First-principles data

K_Sr in Sr2ScPd7P3 in I-4m2 (substituted fraction x = 1/4) was studied in r2SCAN, where its unit-cell edge length a equals 4.155 Å, its unit-cell parameter c equals 26.89 Å, its doped-site bond distance d_avg, averaged over the 15 nearest neighbours equals 3.212 Å and its volume change per atom equals -0.122 %.
MnFeCu2Te4 in P-42m was studied in WC (remark: not the ground state), where its V/N equals 23.1 Å³ per atom.
Ag5Al6 (100) in C2/m (9.3-Å-thick slab) was studied in HISS (remark: doubtful: it includes the strain energy of another functional's geometry), where its surface energy per unit area equals 0.86 J m-2.
Neutral V_Fe in Hf5Fe2Au in I4/mcm (32-atom supercell, referenced to the pure elements) was studied in PBEsol, where its ΔE_f equals 1.80 eV.